{"formula": "InBSb2", "sg": "P3m1", "case": "(11-20) surface, 6.1 Å film", "xc": "PET-MAD-S 1.6 (machine-learned potential)", "γ_surf [J/m2]": 0.21}
{"formula": "Fe2CoPt", "sg": "Cmcm", "case": "(001) surface, 8.1 Å film", "xc": "DFT-PBEsol", "γ_surf [J/m2]": 2.13}